Calculated properties

amorphous Al2O3 with 7.2 F per nm², ligand transfer F* + Si(CH3)3(NMe2) → NMe2* + SiF(CH3)3, which hands NMe2 to a top Al atom (originally bonded to 2 O and 2 F), 1.11 nm² cell
functional: rev-vdW-DF2//r2SCAN+rVV10
remark: r2SCAN+rVV10 missed its lab check on barriers; a higher saddle may lie on the way; one patch of a glass that a learned potential made; the surface is metastable, as it has a lower form
intrinsic activation energy (relative to the adsorbed reactant): 1.03 eV
E_TS − E_separated reactants: -0.09 eV
reverse activation barrier relative to the adsorbed products: 0.30 eV
overall barrier including desorption (largest rise from any state to a later one): 1.03 eV

β-Ga2O3 (space group C2/m), Zr on Ga's site next to a vacancy of O, on the Ga site with 6 O neighbours at a mean 2.00 Å and the O site with 3 Ga neighbours at a mean 1.87 Å, net spin 1 μB at charge +2 and 0 μB at charge +1, in a metastable form at charge +2
functional: r2SCAN meta-GGA
remark: one charge is never the lowest (negative U); the pair isn't bound at some charges
configuration-coordinate difference ΔQ between the q = +2 and q = +1 equilibrium geometries: 3.63 amu^½ Å
maximum atomic displacement between charge states +2 and +1: 0.27 Å

one additional O atom incorporated in an amorphous Ru50Zr50 matrix, in one cell, at the highest saddle of the easiest endless path, with nearby atoms Zr 2.07, Ru 2.11, Zr 2.19, Ru 2.34 Å away
functional: r2SCAN meta-GGA
remark: a learned potential made the glass
imaginary wavenumber of O with the host held fixed, lowest of its three modes: 98 cm^-1
middle of the three O normal-mode frequencies in a rigid host: 358 cm^-1
ν_max of the three O modes (host fixed): 443 cm^-1

GaAs, Ga-site Re, charge 0, atom: Ga with 4 As at 2.45 to 2.48 Å, 4.0 Å from the defect
functional: HSE06 ΔSCF on r2SCAN geometries
remark: such values missed their lab check, which had only other elements; one k-point can split like atoms by about 0.3 eV
Ga 2p XPS chemical shift relative to the defect-free host: -0.11 eV

zinc-blende GaP (space group F-43m), vanadium (V, which isn't a vacancy) on Ga's site, net spin 2 μB at charge 0 and 3 μB at charge -1
functional: DD-r2SCAN
remark: such values missed their lab check
reorganization energy in charge state 0, from the optimized geometry of charge state -1: 0.20 eV
S (q = 0, from the q = -1 geometry): 9.7
ħΩ (charge 0, 0/-1 configuration coordinate): 19 meV
reorganization energy in charge state -1, from the optimized geometry of charge state 0: 0.18 eV
S (q = -1, from the q = 0 geometry): 9.2
ħΩ (charge -1, 0/-1 configuration coordinate): 18 meV

Ge(111) with a full top-site Cl termination (one Cl per top Ge atom) after adsorbing 3.2 Cl per nm², reaction HCl(g) → Cl(surface) + 1/2 H2(g), A = 1.25 nm² per surface cell
functional: rev-vdW-DF2//r2SCAN+rVV10
remark: r2SCAN+rVV10 missed its lab check on metals; a rebuilt layer, which a real surface needn't reach
mean differential reaction energy over the range from zero to this coverage: 0.02 eV

AlN, Al-site Os, charge +3, spin 1, about C3v symmetry, nucleus: Os with 4 N at 1.86 to 1.90 Å, part of the defect and with the most spin
functional: HSE06 hybrid DFT
remark: transition-metal guests' couplings missed their lab check; the orbital term is left out, and may be large; the isotropic part lacks core polarization; in a test radical the isotropic part was over 25% off the all-electron value
¹⁸⁹Os anisotropic hyperfine parameter b (A_∥ = a + 2b): 14.9 MHz

C (space group Fd-3m), O on C's site next to Sn on C's site, charge -1, spin 1/2, about C1 symmetry, nucleus: C with 3 C at 1.48 to 1.50 Å and 1 Sn at 2.52 Å, with the most spin
functional: HSE06 hybrid DFT
¹³C Fermi contact term a: 150 MHz
dipolar ¹³C hyperfine coupling constant T (A∥ = a_iso + 2T): 73.2 MHz
net unpaired spin inside the atomic Voronoi polyhedron: 0.616 electrons
PAW-sphere s spin population of the atom: 0.034 electrons
N_p↑ − N_p↓ in the atom's PAW sphere: 0.397 electrons